Computed values

Formula	Case	Functional	Remark	Result
the aqueous cleavage of the Si-C bond of SiF3-C6H5 (a cluster model of a low-k film, as made or after a plasma) by OH⁻	3 further explicit waters, etchant at 1 mol/L, associative path	PBE0-D3(BJ)/SMD//B3LYP-D4	this method missed its lab check; no saddle was found, so a constrained structure stands in for it	first transition-state free energy with respect to infinitely separated reactants (silicon–oxygen bond formation and hydrogen transfer, 25 °C) 33.8 kJ/mol
the aqueous cleavage of the Ge-O bond of Ge(GeH3)3-OGeH3 (a cluster model of germanium's native oxide) by HF2⁻	3 further explicit waters, etchant at 1 mol/L, associative path	r²SCAN-D4/SMD//B3LYP-D4	this method missed its lab check; no saddle was found, so a constrained structure stands in for it	Gibbs free energy of the first transition state (Ge-F bond formation) relative to the separated reactants at 25 °C 59.8 kJ/mol
aqueous-phase Ga–O bond scission via O-attack of NH2OH on the Ga2O3 model cluster Ga(OH)2(H2O)-OGa(OH)2(H2O)	3 further explicit waters, etchant at 1 mol/L, a path on which the metal first binds the new group	LC-ωPBE-D3(BJ)/SMD//B3LYP-D4	this method missed its lab check; includes the metal's uptake of water; the metal may hold too few waters; forms with a further bridge, which can be much lower, were left out	first transition-state free energy with respect to infinitely separated reactants (gallium–oxygen bond formation and hydrogen transfer, 25 °C) 11.6 kJ/mol; ΔG of the intermediate vs. separated reactants (bond intact, new ligand other than H2O on the metal, 25 °C) -14.0 kJ/mol; relative free energy of TS2 at 25 °C (Ga-O cleavage, separated reactants taken as zero) 15.3 kJ/mol
Zn–O scission by HF2⁻(aq) in a cluster model of In, Ga, Zn or Sn oxide such as IGZO or ITO (Zn(OH)(H2O)2–OIn(OH)2(H2O))	3 further explicit waters, etchant at 1 mol/L, a path on which the metal first binds the new group	LC-ωPBE-D3(BJ)/SMD//B3LYP-D4	this method missed its lab check; includes the metal's uptake of water; the metal may hold too few waters; forms with a further bridge, which can be much lower, were left out	Gibbs free energy of the first transition state (Zn-F bond formation) relative to the separated reactants at 25 °C 1.1 kJ/mol; ΔG of the intermediate vs. separated reactants (bond intact, new ligand other than H2O on the metal, 25 °C) -30.1 kJ/mol; relative free energy of TS2 at 25 °C (Zn-O cleavage, separated reactants taken as zero) 1.8 kJ/mol; Gibbs free energy of the product complex relative to the separated reactants at 25 °C -21.3 kJ/mol
scission of the Sn-O linkage in Sn(OH)3-OZn(OH)(H2O)2, a cluster model for an oxide containing In, Ga, Zn or Sn such as IGZO or ITO, by HF in water	3 further explicit waters, etchant at 1 mol/L, a path on which the metal first binds the new group	PBE0-D3(BJ)/SMD//B3LYP-D4	this method missed its lab check; includes the metal's uptake of water; the metal may hold too few waters; forms with a further bridge, which can be much lower, were left out	Gibbs free energy of the first transition state (Sn-F bond formation) relative to the separated reactants at 25 °C -73.4 kJ/mol; ΔG of the intermediate vs. separated reactants (bond intact, new ligand other than H2O on the metal, 25 °C) -120.0 kJ/mol; relative free energy of TS2 at 25 °C (Sn-O cleavage, separated reactants taken as zero) -61.6 kJ/mol
aqueous oxidation of the Si-Sb bond of SiF3-SbH2 (a cluster model of antimony-doped silicon) by HO2⁻	3 further explicit waters, etchant at 1 mol/L, multistep oxidation	ωB97M-V/C-PCM//B3LYP-D4	this method missed its lab check; no saddle was found, so a constrained structure stands in for it	Gibbs free energy of the first transition state (Si-O bond formation) relative to the separated reactants at 25 °C 22.9 kJ/mol
In–O bond cleavage in InF2(H2O)-OIn(OH)2(H2O) (a cluster model of In2O3) by HCl in aqueous solution	3 further explicit waters, etchant at 1 mol/L, its parts already together, a path on which the metal first binds the new group	r²SCAN-D4/SMD//B3LYP-D4	this method missed its lab check; includes the metal's uptake of water; the metal may hold too few waters; forms with a further bridge, which can be much lower, were left out	Gibbs free energy of the first transition state (In-Cl bond formation) relative to the separated reactants at 25 °C -90.3 kJ/mol; ΔG of the intermediate vs. separated reactants (bond intact, new ligand other than H2O on the metal, 25 °C) -137.2 kJ/mol; relative free energy of TS2 at 25 °C (In-O cleavage, separated reactants taken as zero) -102.5 kJ/mol; Gibbs free energy of the product complex relative to the separated reactants at 25 °C -112.4 kJ/mol
acid hydrolysis of the Si-O bond in SiH3-OH by aqueous H3O⁺	3 further explicit waters, etchant at 1 mol/L, associative path	DLPNO-CCSD(T)/CBS//B3LYP-D4 plus ωB97M-V/SMD solvation	this method missed its lab check; in ωB97M-V/SMD it lies below a neighboring minimum, so is no barrier from that side; probably too high, as the hydronium must stay beside the bond	first transition-state free energy with respect to infinitely separated reactants (silicon–oxygen bond formation and hydrogen transfer, 25 °C) 42.1 kJ/mol; Gibbs energy of the Si–O cleavage/H-transfer transition state TS2 at 25 °C relative to the reactants at infinite separation 48.0 kJ/mol